Simulation summary

PtAu7 (Fm-3m, no. 225), neutral Au vacancy defect (Vac_{Au}) (next to 12 Au), supercell of 32 atoms, under platinum-rich conditions
functional: PBEsol
formation energy: 0.59 eV

MnFeSi2 (P4/mmm, no. 123), neutral Si vacancy defect (Vac_{Si}), 32-atom supercell, elemental reference states
functional: PBEsol
formation energy: 2.58 eV